{"compound": "α-cristobalite SiO2(101) surface with 4.9 single silanol groups per nm²", "system": "band of the O-H stretch of weakly hydrogen-bonded OH bonded to Si and Zr (one mode per cell) at the reacting site after the step Zr-O-H* + HfCl4 → Zr-O-HfCl3* + HCl (earlier: ZrCl4 binds at O-H and loses Cl as HCl, then H2O replaces the grafted group's Cl with OH, releasing HCl (three times)), simulation cell of 1.6 nm²", "method": "r²SCAN+rVV10", "remark": "such values missed their lab check in r2SCAN+rVV10; the product may have lower forms", "wave number (harmonic) [cm⁻¹]": 3562, "harmonic wavenumber ν̃ of the deuterated analogue (D instead of H) [cm⁻¹]": 2594}